Calculated properties

Within r2SCAN+rVV10, Br2 on beta-Si3N4 (0001) having 6.0 NH2/nm² plus 6.0 NH/nm² (molecularly adsorbed at 0.67 per nm²) is found to have a shortest bond from adsorbate Br to surface N of 2.31 Å, a shortest hydrogen bond (N-H···Br, from the surface's H to the acceptor) of 2.52 Å and a largest change in Br-Br bond length on adsorption of 0.190 Å.